First-principles data

Al2BaSi3O4N4 [No. 36]
functional: DFT (r2SCAN)
mean Bader charge (Ba): 1.67 e
mean Bader charge (Al): 2.55 e
mean Bader charge (Si): 3.23 e
mean Bader charge (O): -1.70 e
mean Bader charge (N): -2.41 e

Rb2BiPuO6 [Fm-3m]
functional: r2SCAN+U
mean Bader charge (Rb): 0.85 e
mean Bader charge (Bi): 2.07 e
mean Bader charge (Pu): 2.73 e
mean Bader charge (O): -1.08 e

CuNi4N [No. 15]
functional: DFT (r2SCAN)
mean Bader charge (Ni): 0.28 e
mean Bader charge (Cu): 0.04 e
mean Bader charge (N): -1.14 e

Ti2Mo3Si4 [Pnma]
functional: DFT (r2SCAN)
mean Bader charge (Ti): 1.36 e
mean Bader charge (Mo): 0.11 e
mean Bader charge (Si): -0.77 e

Ac5Nb2O12 [C2/m]
functional: DFT (r2SCAN)
mean Bader charge (Ac): 2.28 e
mean Bader charge (Nb): 2.62 e
mean Bader charge (O): -1.39 e

Cs2MgZnAs2 [Ibam]
functional: r2SCAN+rVV10
mean Bader charge (Cs): 0.68 e
mean Bader charge (Mg): 1.58 e
mean Bader charge (Zn): 0.49 e
mean Bader charge (As): -1.71 e

Mg2AuGa3 [Pmm2]
functional: DFT (r2SCAN)
mean Bader charge (Mg): 1.61 e
mean Bader charge (Au): -1.60 e
mean Bader charge (Ga): -0.54 e

ordered Ag3In0.2Al0.8 [No. 123]
functional: DFT (r2SCAN)
mean Bader charge (Ag): -0.30 e
mean Bader charge (In): 0.44 e
mean Bader charge (Al): 1.01 e

PdRhW [No. 63]
functional: DFT (r2SCAN)
mean Bader charge (W): 0.91 e
mean Bader charge (Rh): -0.56 e
mean Bader charge (Pd): -0.35 e

NH4BC4N4 [No. 88]
functional: r2SCAN+rVV10
mean Bader charge (C): 0.60 e
mean Bader charge (H): 0.50 e
mean Bader charge (B): 2.13 e
mean Bader charge (N): -1.31 e

AgCu2Ba [No. 166]
functional: DFT (r2SCAN)
mean Bader charge (Ba): 1.21 e
mean Bader charge (Cu): -0.34 e
mean Bader charge (Ag): -0.52 e

Ru2MgSr3O9 [No. 164]
functional: DFT (r2SCAN)
mean Bader charge (Sr): 1.64 e
mean Bader charge (Mg): 1.77 e
mean Bader charge (Ru): 2.12 e
mean Bader charge (O): -1.21 e